First-principles data

Au3Zn2Al (space group #65) / r2SCAN / resistivity times mean free path along worst axis 11.1 ×10⁻¹⁶ Ω m²
YNiZn11 (space group #12) / r2SCAN / resistivity times mean free path along worst axis 14.1 ×10⁻¹⁶ Ω m²
MnP-type PdSn / r2SCAN / resistivity times mean free path along worst axis 22.0 ×10⁻¹⁶ Ω m²
MnSbSe (space group #14) / r2SCAN / resistivity times mean free path along worst axis 59.2 ×10⁻¹⁶ Ω m² / spin polarisation of current 100 %
Ba12PdAu6 (space group R-3) / r2SCAN / resistivity times mean free path along worst axis 55.6 ×10⁻¹⁶ Ω m²
ScHf4In5 (space group #123) / r2SCAN / resistivity times mean free path along worst axis 24.3 ×10⁻¹⁶ Ω m² / spin polarisation of current 4 %
YMo2SiC (space group #63) / r2SCAN / resistivity times mean free path along worst axis 48.3 ×10⁻¹⁶ Ω m²
Bi3AsSe2 (space group C2/c) / r²SCAN+rVV10 / resistivity times mean free path along worst axis 19.0 ×10⁻¹⁶ Ω m²
CaPt2Al5 (space group #71) / r2SCAN / resistivity times mean free path along worst axis 20.2 ×10⁻¹⁶ Ω m²
Y2Pt3InAl4 (space group #115) / r2SCAN / resistivity times mean free path along worst axis 34.2 ×10⁻¹⁶ Ω m²
NiGe (space group #12) / r2SCAN / resistivity times mean free path along worst axis 25.4 ×10⁻¹⁶ Ω m²
Ca5ZnGa4 (space group P4/mmm) / r2SCAN / resistivity times mean free path along worst axis 14.9 ×10⁻¹⁶ Ω m²
Sc2Cr3Ge4 (space group #14) / r2SCAN / resistivity times mean free path along worst axis 57.7 ×10⁻¹⁶ Ω m²
Mn2Pd6Au (space group #69) / r2SCAN / resistivity times mean free path along worst axis 11.7 ×10⁻¹⁶ Ω m²
MnN (space group #194) / r2SCAN / resistivity times mean free path along worst axis 22.7 ×10⁻¹⁶ Ω m²
TaNb5 (space group #65) / r2SCAN / resistivity times mean free path along worst axis 5.19 ×10⁻¹⁶ Ω m²
Y2Cu3Ga6 (space group P-62m) / r2SCAN / resistivity times mean free path along worst axis 25.3 ×10⁻¹⁶ Ω m²
Y2Ni3PtGe4 (space group P-4m2) / r2SCAN / resistivity times mean free path along worst axis 19.1 ×10⁻¹⁶ Ω m² / spin polarisation of current 15 %
Y4NiSeS2 (space group #10) / r2SCAN / resistivity times mean free path along worst axis 27.8 ×10⁻¹⁶ Ω m²
Y2Pt4AlSi3 (space group #115) / r2SCAN / resistivity times mean free path along worst axis 24.3 ×10⁻¹⁶ Ω m²
PdAu2Te4 (space group Imma) / r²SCAN+rVV10 / resistivity times mean free path along worst axis 38.2 ×10⁻¹⁶ Ω m²
La3Cu2Au4 (space group #12) / r2SCAN / resistivity times mean free path along worst axis 18.8 ×10⁻¹⁶ Ω m²
Ru2PdAl3 (space group #65) / r2SCAN / resistivity times mean free path along worst axis 22.6 ×10⁻¹⁶ Ω m²
Zr3PN (space group #63) / r2SCAN / resistivity times mean free path along worst axis 45.1 ×10⁻¹⁶ Ω m²